When Ca on Al's site next to a vacancy of O in alpha-Al2O3 (R-3c) (charge 0, spin 1/2, about C1 symmetry, nucleus: Ca with 5 O at 2.09 to 2.44 Å, part of the defect, 3.03 Å from the atom with the most spin) is calculated with hybrid DFT (HSE06) (remark: the isotropic part lacks core polarization), the principal ⁴³Ca hyperfine value (smallest in size) is -70.4 MHz, the principal ⁴³Ca hyperfine value (middle in size) is -70.6 MHz and the principal ⁴³Ca hyperfine value (largest in size) is -92.4 MHz.